DFT results

baddeleyite-type hafnium oxide, S-F pair (S$_{O}$–F$_{i}$), charge state -1, at the O site coordinated by 3 Hf at 2.04–2.14 Å | r2SCAN | Bader charge of one Hf atom 2.0 Å from the defect center 2.57 e | Bader charge of one Hf atom 2.1 Å from the defect center 2.63 e | Bader charge of one O atom 2.4 Å from the defect center -1.35 e | Bader charge of one Hf atom 2.5 Å from the defect center 2.55 e | mean Bader charge on 2 O atoms at 2.7 Å from the defect centre -1.29 e | Bader charge of one O atom 3.0 Å from the defect center -1.26 e